Simulation summary

BiAlO3 (R3c), at 5 GPa
functional: HSE03
computed smallest direct gap: 3.782 eV

trigonal HfSi₃C₄ (P3m1, No. 156)
functional: GFN1-xTB (tight binding)
computed smallest direct gap: 1.312 eV